Computed values

ZnYCa [Cm] / HSE06 / V/N 28.9 Å³/atom
NbTa3K4O12 [Im-3m] / GGA-PBEsol / E_form -2.70 eV/atom